Computed values

With vdW-DF2, we obtain for AlNaSiSe4 [I-4] a hole effective mass mh* harmonically averaged over directions of 1.559 m_0.

With HSE06, we obtain for CdZnTeSe [P4/mmm] (remark: doubtful: it includes the strain energy of another functional's geometry) a ΔEf of -0.39 eV per atom.